Simulation summary

AuAg9InBi in Amm2
functional: rSCAN
remark: doubtful: it includes the strain energy of another functional's geometry
enthalpy of mixing ΔH_mix from the Cmmm end members AuAg9In2 and AuAg9Bi2: 3.228 meV/atom